First-principles data

## pair of neutral Au and Hg atoms in vacuum, lowest electronic state found, head-on collision, vs. center-of-mass energy
scalar-relativistic PBE0 results
remark: not checked against measurements
turning-point distance for a collision energy of 1000 eV: 0.798 angstrom
turning-point distance for a collision energy of 3000 eV: 0.599 angstrom

## reaction 1/3 Ru3(CO)12(g) + 4 N2O(g) → Ru(s) + 4 CO2(g) + 4 N2(g)
RPBE//rev-vdW-DF2 results
remark: this method missed its lab check, putting depositions too far uphill
E$_{elec}$(products) − E$_{elec}$(reactants): -11.07 eV
reaction free energy at 200 °C with each gas at 1 bar: -13.53 eV
reaction free energy at 300 °C with each gas at 1 bar: -14.01 eV
reaction free energy at 400 °C with each gas at 1 bar: -14.49 eV

## Pt(111)/wz-Al$_{0.67}$Sc$_{0.33}$N(0001)/Pt(111) heterostructure under short-circuit conditions, 8-cation-layer monodomain film, zigzag-chain ordering of the minority cation, abrupt interfaces, face-centered cubic platinum strained to match
PBEsol with a finer k-mesh on r2SCAN+rVV10 geometries results
remark: the same calculation in r2SCAN+rVV10 missed its lab check; includes any change in the interface's bonding
change in electron Schottky barrier height on polarization reversal (P away from minus toward the electrode): -0.33 eV

## Ge–H bond cleavage in the germanium cluster model GeH(GeH$_{3}$)$_{2}$-H by OH⁻ in aqueous solution, 1 further explicit water, etchant at 1 mol/L, direct path with no adduct
PBE0-D3(BJ)/SMD//B3LYP-D4 results
remark: this method missed its lab check; the change with temperature is unreliable; with so few waters the separated reactants lie too high, so the etchant seems too reactive; ωB97M-V's barriers for Ge and SiGe are far above those from measured etch rates
log10(k$_{Eyring}$/s⁻¹) per bond at 80 °C with 1 mol/L etchant: -3.2

## layered hexagonal (held flat) AlN, stress-free
r2SCAN+rVV10 results
mean Bader net atomic charge on aluminum: 2.53 e
mean Bader net atomic charge on nitrogen: -2.53 e

## amorphous InGaZnO4, O atom (bonded to 3 In; 3.11 Å from the defect) at an O vacancy holding one H (charge -1; as H on metal; the missing O was bonded to 2 In and 1 Ga; nearest metals Ga at 2.1 Å, Ga at 2.3 Å, In at 2.6 Å, In at 2.8 Å and In at 3.5 Å)
LAK on r2SCAN geometries results
remark: such values missed their lab check; a learned potential made the glass; it may ionize in a larger cell; metals trap two of the electrons, and in HSE06 such forms are almost never as stable as charge +1
electric quadrupole coupling constant C_Q of the O-17 nucleus: 3.43 MHz

## polar orthorhombic (Pca21) Hf0.5Zr0.5O2 with Gd on 6.25% of the cation sites and compensating vacancies on 1.56% of the O sites, (111) film at -1% biaxial strain, one quasi-random Hf15Zr15Gd2O63 cell, uniform polarization reversal through the tetragonal structure
LDA results
remark: not checked against measurements; the tetragonal structure is distorted
ferroelectric switching energy barrier: 47.0 meV per formula unit
E$_{reversed}$ − E$_{initial}$ (dopants fixed in place): 22.3 meV per formula unit
spontaneous polarization P$_{s}$ (half the switched charge along c): 52.7 μC/cm2

## elementary step CCCHO* + O* → CCCO* + OH* on Cu(111)
RPBE//rev-vdW-DF2 results
E$_{act}$ vs. separately adsorbed reactants: 0.60 eV